r2SCAN+rVV10 on rev-vdW-DF2 geometries gives an ordered monolayer of the alcohol C4H10O (R-OH → RO* + ½ H2, R = butyl) on pristine (111) facet of Ag (remark: this kind of calculation missed its lab check) a packing density with the lowest energy per molecule among 3.97, 4.63 and 5.56 of 4.63 molecules/nm².

DD-PBE0 on HSE06 geometries predicts that substitutional Te paired with substitutional C in diamond cubic Si (charge +1, spin 1/2, about C3v symmetry, nucleus: Si with 4 Si at 2.34 to 2.41 Å, 3.76 Å from the atom with the most spin, mean of 6 alike) (remark: sensitive to the k-mesh) has a Voronoi atomic spin population ρ of 0.010 electrons.

DD-PBE0 on r2SCAN geometries predicts that interstitial Ti in amorphous HfAl$_{2}$O$_{5}$ (mean over cells' lowest sites) (remark: not checked against measurements; a learned potential made the glass) has a transition level ε(+4/+3) measured from the VBM of 3.76 eV.

r2SCAN gives Cd solute in orthorhombic MoN [Pnma, orthorhombic] (rich limits set by the pure elements or spontaneous vacancies, ignoring other compounds) (remark: this method missed its lab check; the perfect host can distort, which makes this less sure; this route is in doubt) an equilibrium activation energy for diffusion by the Mo vacancy mechanism, relative to its most stable site (Mo-rich limit) of 3.36 eV and an activation energy for Mo-vacancy-mediated diffusion at equilibrium under N-rich conditions, referenced to the most stable site of 2.33 eV.

r2SCAN gives Ti at the coincidence interface of Rh(111) with Ti(0001) (one solute atom per 1.00 nm², matched at 16:13 surface cells, rotated by 13.9°, Ti strained by 1.6% and 1.6%) (remark: not checked against measurements; an idealized interface, with no sites tried inside the Ti; the conductor would break within itself first) a surface segregation energy of the solute at the Ti fracture surface relative to a substitutional site in bulk Rh (negative = favorable) of 3.41 eV.

r2SCAN on r2SCAN+rVV10 geometries gives an N atom (bonded to N) of intact adsorbed N2O on amorphous HfO2 with 6.7 F per nm² (coverage 0.84 per nm²) (remark: one small patch, and a learned potential made the glass; the surface is metastable, as it has a lower form) a Bader effective charge of nitrogen in the ground state of 0.53 e.

LDA on PBEsol geometries gives Ni$_{60}$Al$_{15}$N$_{25}$ with an amorphous structure (melt-quenched, begun with parallel moments) (remark: some light atoms bonded to each other; a learned potential made the glass) a N(E$_{F}$) of 0.58 states/(eV atom).

rev-vdW-DF2//r2SCAN+rVV10 predicts that the etch step NF3(g) → F (on 2 Zr) + NF2 (near the surface, with no covalent bond to it) (NF3 breaking its N-F bond) on bare m-ZrO$_{2}$(001) surface (1.07 nm² cell) (remark: not checked against measurements; the surface is metastable, as it has a lower form) has a reaction barrier with respect to the adsorbed reactant of 0.07 eV, an energy of the transition state relative to the isolated reactants of -0.25 eV, an energy barrier for the back reaction of 0.33 eV and a largest cumulative energy rise between any state and a later one on the reaction pathway of 0.07 eV.

rev-vdW-DF2 gives the reaction MoBr4* → MoBr3* + Br* on Si-terminated tetragonal MoSi2(112) precovered with 16.9 Si per nm² (1.24 nm² cell) (remark: this method missed its lab check on clean surfaces' barriers; the surface itself rearranges; the layer rearranges into a lower form than its reference; an adsorbed state may be short-lived; the layer has a lower arrangement that the search missed; the saddle has no imaginary mode on a rigid slab; counts from the reactant's rearranged layer) a transition-state energy relative to the adsorbed reactant of 0.21 eV.

r2SCAN predicts that an O atom (bonded to 2 Ga and 1 Zn; 2.82 Å from the defect) at an O vacancy with one H 2.2 Å away (charge -1; as H on metal; the missing O was bonded to 2 Ga and 1 Zn; the metals nearest to the vacant site are Ga at 1.4 Å, Ga at 1.6 Å, Zn at 2.4 Å, Ga at 2.7 Å and Zn at 3.1 Å) in amorphous Ga-Zn-O with Ga:Zn = 5:1 (remark: such values missed their lab check; a learned potential made the glass; metals trap two of the electrons) has a ¹⁷O NMR quadrupolar coupling parameter C_Q of 5.35 MHz and a quadrupolar asymmetry of 0.69.

HSE06//r2SCAN+rVV10 predicts that diamond(111), with one H on each top C atom, after replacing 9.1 H per nm² by Cl (0.88 nm² cell) (remark: r2SCAN+rVV10 missed its lab check on level shifts) has a valence band edge of the top half of the slab, referenced to the vacuum level of -6.53 eV and a conduction band minimum of the slab's upper half relative to vacuum of -1.37 eV.

r2SCAN+rVV10//rev-vdW-DF2 predicts that NH$_{2}$NH adsorbed on the (111) face of iridium already covered with 1.9 cyclopentadienyl ligands per square nanometer (1.61 nm² cell) (remark: the same calculation in rev-vdW-DF2 missed its lab check on clean surfaces; the layer has a lower arrangement that the search missed) has a formation energy ΔE$_{f}$ with respect to gaseous NH$_{3}$ and H$_{2}$ of 0.74 eV.